First-principles data

Crystal & Symmetry & Case & Theory & Remark & Result \\
\hline
freestanding (101)-oriented ZrO$_{2}$ thin film 4 cation layers thick, cut from the ferroelectric orthorhombic Pca2_1 phase & - & polar axis [001], adsorbed species: OH⁻ (positive face) and H⁺ (negative face), 1 each per 37 Å² & r²SCAN+rVV10 & not checked against measurements & Δd_1,2/d$_{bulk}$ (cation layers counted from the positive-polarization face) -11.7 %; Δd_2,3/d$_{bulk}$ (cation layers counted from the positive-polarization face) 6.8 %; Δd_3,4/d$_{bulk}$ (cation layers counted from the positive-polarization face) -12.2 % \\
the gas-phase dissociation Ti(MeCp)Br3⁻ → Ti(MeCp)Br2 + Br⁻ & - & - & ωB97M-V//ωB97X-D3(BJ) & not checked against measurements & 0 K dissociation energy 2.03 eV \\
clean monoclinic HfO$_{2}$(001) & - & ordered monolayer of the sulfonic acid C18H38O3S (R-SO3H → RSO3* + H*, R = octadecyl, H* on a surface anion) & rev-vdW-DF2 & not checked against measurements; a small difference, which magnifies errors; at one density or more, includes a rearrangement of the surface & reaction energy per additional molecule as coverage goes from 2.53 to 3.79 nm⁻² (negative if favourable) -4.3 eV \\
ordered Hf$_{0.5}$Zr$_{0.5}$O$_{2}$ & Pc, no. 7 & Pt-on-Hf substitution (PtHf), μ$_{tot}$(q = +1) = 1 μB, μ$_{tot}$(q = 0) = 0 μB & hybrid DFT (HSE06) & such energies were too low in their lab check & vertical emission energy for radiative electron capture at charge state +1 3.55 eV; vertical defect-to-conduction-band transition energy, initial charge 0 5.51 eV \\